First-principles data

Q: What does r2SCAN give for MgMoO4 (magnesium molybdate) (Cmcm, #63)?
A: The elastic modulus c44 is 51.7 GPa, the elastic modulus c55 is 44.1 GPa and the elastic modulus c66 is 38.4 GPa.

Q: What does r2SCAN give for TaMoN (P4/nmm, #129)?
A: The ω_p is 5.54 eV, the square root of the mean-square Fermi velocity is 7.88 ×10⁵ m/s, the electrical resistivity times electron MFP is 13.2 ×10⁻¹⁶ Ω m², the lowest plasma frequency ω_p is 2.05 eV, the largest principal plasma frequency is 6.63 eV and the resistivity–mean free path product along the best axis is 9.32 ×10⁻¹⁶ Ω m².

Task: estimate the r2SCAN result for Ca2Cu4Si3P (P4mm, #99).
Answer: G 65.4 GPa, Young modulus 162 GPa, Poisson's coefficient ν 0.23, D_calc 4.72 g/cm^3, inverse volume compressibility 101 GPa and universal anisotropy index A^U 0.15

Task: estimate the r2SCAN result for La2Co (P-1, #2).
Answer: bulk resistivity times mean free path along the axis where the product is largest 44.2 ×10⁻¹⁶ Ω m² and spin polarization of the current 29 %

Task: estimate the r²SCAN+U shifted to the HSE06 gap result for LiMn2O2(SO4)2 (P1, #1).
Answer: n (E ∥ c, λ = 589 nm) 0.92, index of refraction at 589 nm along a principal axis tilted 47° from a 1.76 and refractive index n at 35° from [010] (λ = 589 nm) 1.91

Task: estimate the r2SCAN result for Au8Al2Si (Immm, #71).
Answer: absorption cross section per particle volume (C_abs/V) for a small sphere immersed in water, 400 to 700 nm 17 μm²/μm³ and absorption cross section per particle volume (C_abs/V) for a small sphere immersed in water, 700 to 1350 nm 3.6 μm²/μm³

Q: What does r²SCAN shifted to the HSE06 gap give for Rb2Sr(SeO3)2 (R-3m, #166)?
A: The direct-transition absorption onset at α = 1 × 10⁴ cm⁻¹ is 5.78 eV, the computed offset of the absorption onset above the band gap is 0.06 eV, the direct-transition absorption onset at α = 10 × 10⁴ cm⁻¹ is 5.91 eV, the coefficient of direct absorption for 589 nm light is 0.00 per μm and the ideal solar cell efficiency η (thickness L = 0.5 μm, direct absorption) is 0.0 %.

Q: What does r2SCAN give for Ba2CuF7 (C2/c, #15)?
A: The G is 20.8 GPa, the Young modulus is 54.7 GPa, the Poisson's coefficient ν is 0.32, the D_calc is 4.96 g/cm^3, the inverse volume compressibility is 47.8 GPa and the universal anisotropy index A^U is 1.4.

Q: What does HSE06 give for Tl2Co(SeO4)2·6H2O (P21/c)?
A: The computed min. direct gap is 4.73 eV and the computed band gap in the presence of spin-orbit coupling is 4.60 eV.

Task: estimate the r²SCAN+rVV10 result for C12H13Br2OP (Cc, #9).
Answer: E(VB) − E(VB−1) 0.00 eV

Q: What does r2SCAN give for RbBa2(N3)5 (P2/c, #13)?
A: The average QTAIM atomic volume of Rb is 26.0 Å³, the average QTAIM atomic volume of Ba is 24.6 Å³ and the average QTAIM atomic volume of N is 14.1 Å³.

Task: estimate the r²SCAN+rVV10 result for CaSn2P2 (P6_3/mmc, #194) (remark: elastically unstable).
Answer: elastic modulus c11 86.8 GPa, elastic modulus c12 19.6 GPa, elastic modulus c13 7.3 GPa, elastic modulus c33 24.4 GPa and elastic modulus c44 -7.6 GPa